With SevenNet-0 (machine-learned potential), we obtain for a neutral Cu-site vacancy (site 2 of 3) in Cu9Zr2Y (R-3m, rhombohedral) (36-atom cell, from the pure elements) an E_form of 0.62 eV. With hybrid DFT (HSE06), we obtain for a neutral Sr-on-Tl antisite (site 2 of 2) in BaSrTl2I6 (R3) (30-atom cell, from the pure elements) an E_form of -1.09 eV. Calculations on a neutral Pt-site vacancy in ZnPt2Ir (Cmmm, orthorhombic) (32-atom cell, from the pure elements) with DFT (r2SCAN) yield an E_form of 1.87 eV. Calculations on a neutral Pt vacancy in BaRhPt2Ga4 (R-3m) (32-atom cell, from the pure elements) with DFT (r2SCAN) yield an E_form of 2.00 eV. Calculations on a neutral Co-on-Ta antisite (next to 12 Co, 3 Ta and 1 Ti) in TiTa3Co7Cu (P3m1) (36-atom cell, from the pure elements) with DFT (PBEsol) yield an E_form of 0.65 eV. Calculations on a neutral O-site vacancy (site 1 of 3) in GeSi4O10 (F222, orthorhombic) (30-atom cell, from the pure elements) with DFT (r2SCAN) (remark: doubtful: two programs disagree under PBEsol) yield an E_form of 4.73 eV. Calculations on a neutral Al antisite on the Co site (site 1 of 2) in Al2Co2RhIrTi2 (P-4m2, tetragonal) (32-atom cell, from the pure elements) with MACE-MPA-0 (machine-learned potential) yield an E_form of 0.76 eV. Calculations on a neutral In vacancy (site 3 of 4) in Mg2In9Ga (P4/mmm) (24-atom cell, from the pure elements) with optB88-vdW (remark: doubtful: it includes the strain energy of another functional's geometry) yield an E_form of 0.14 eV. With DFT (r2SCAN), we obtain for neutral interstitial Ba in Al4SrBaO8 (P-31m, trigonal) (42-atom cell, from the pure elements) an E_form of 5.98 eV. Calculations on a neutral Sc-site vacancy (site 2 of 2) in Sc6YLa (P-6m2, hexagonal) (24-atom cell, from the pure elements) with r2SCAN+SOC (remark: doubtful: it includes the strain energy of another functional's geometry) yield an E_form of 1.51 eV. With r2SCAN+rVV10, we obtain for a neutral Mn-site vacancy (next to 6 Mn, 4 Ta and 4 V) in Mn3V2Ta (P4/mmm, tetragonal) (24-atom cell, from the pure elements) an E_form of 2.28 eV. With DFT (PBEsol), we obtain for a neutral P-on-In antisite in InGa3P3As (Amm2) (32-atom cell, from the pure elements) an E_form of 2.11 eV. Calculations on a neutral Ge-on-Si antisite (next to 3 Ge and 1 Si) in Ge3Si5 (I-42m) (64-atom cell, Ge-rich) with hybrid DFT (HSE06) (remark: doubtful: it includes the strain energy of another functional's geometry) yield an E_form of 0.01 eV. Calculations on a neutral Ge-site vacancy (site 1 of 2) in Al2Ge2O7 (P2_1/m, monoclinic) (44-atom cell, from the pure elements) with DFT (LDA) (remark: doubtful: it includes the strain energy of another functional's geometry) yield an E_form of 9.96 eV. Calculations on a neutral Sc-site vacancy (site 1 of 2) in InScY2N4 (C2/m, monoclinic) (32-atom cell, from the pure elements) with DFT (r2SCAN) yield an E_form of 9.22 eV. Calculations on a neutral Ag vacancy in Ca3Pd2Ag (P4/mmm) (24-atom cell, from the pure elements) with DFT (r2SCAN) yield an E_form of 0.64 eV. With DFT (PBEsol), we obtain for a neutral Ti-site vacancy (site 4 of 4) in VTi4ZrN6 (P1, triclinic) (36-atom cell, from the pure elements) an E_form of 2.93 eV. With r2SCAN+SOC, we obtain for a neutral Ga-site vacancy (9-fold site) in Ga4Co2Hf3 (P3, trigonal) (27-atom cell, from the pure elements) (remark: doubtful: it includes the strain energy of another functional's geometry) an E_form of 1.71 eV. Calculations on a neutral Nb-on-Pt antisite (site 1 of 2) in Nb5Pt4Cu (P4/mmm) (40-atom cell, from the pure elements) with optB88-vdW (remark: doubtful: it includes the strain energy of another functional's geometry) yield an E_form of 2.33 eV. With hybrid DFT (HSE06), we obtain for a neutral Mo-site vacancy in Al4Pt2MoNb (Pmm2, orthorhombic) (32-atom cell, from the pure elements) (remark: doubtful: it includes the strain energy of another functional's geometry) an E_form of -0.73 eV. With r2SCAN+SOC, we obtain for a neutral Al antisite on the Ga site in AlGa2InSb4 (Amm2, orthorhombic) (32-atom cell, from the pure elements) (remark: doubtful: it includes the strain energy of another functional's geometry) an E_form of -0.10 eV. With DFT (r2SCAN), we obtain for a neutral Al-site vacancy (next to 8 Al and 4 Ga) in Al7Ga5 (C2/m, monoclinic) (36-atom cell, Al-rich) an E_form of 0.00 eV. Calculations on a neutral F-site vacancy (site 1 of 2) in RbH4VO2F4 (C2/c, monoclinic) (24-atom cell, from the pure elements) with DFT (PBEsol) yield an E_form of 5.31 eV. With r2SCAN-L, we obtain for a neutral Pd-on-Sc antisite in Sc3Pd2Al3Si (P31m) (54-atom cell, from the pure elements) (remark: doubtful: it includes the strain energy of another functional's geometry) an E_form of 0.72 eV.